Computed values

| formula | symmetry | system | functional | remark | formation energy [eV/atom] |
|---|---|---|---|---|---|
| BaCa2Ti3F18 | #71 | - | BEEF-vdW | doubtful: it includes the strain energy of another functional's geometry | -3.7 |
| Ca4Ag2ZnGa | #166 | - | r2SCAN meta-GGA | - | -0.3 |
| Cs2PtIClBr2 | #6 | - | DFT (PBEsol) | - | -1.3 |
| Mg3Ag2Ga9 | #12 | - | DFT (PBEsol) | - | -0.1 |
| KRb2Pb2Cl8 | #2 | - | r2SCAN meta-GGA | - | -1.6 |
| HfTaSe2Te2 | #12 | 2D sheet, 1 monolayer | optB88-vdW | doubtful: it includes the strain energy of another functional's geometry | -0.7 |
| ZrSnSe4 | #44 | - | rVV10 | - | -0.8 |
| Ta3Pd | Cmmm | - | HSE06 hybrid DFT | doubtful: it includes the strain energy of another functional's geometry | -0.2 |
| MgAl2S4 | #121 | - | TM | - | -1.2 |
| RuCuO4 | #14 | - | HSE06 hybrid DFT | doubtful: it includes the strain energy of another functional's geometry | -0.5 |
| MgHg2ZnTe4 | R3m | - | PET-MAD-S 1.6 (machine-learned potential) | - | -0.5 |
| MgScZr | #107 | - | DFT (PBEsol) | - | 0.0 |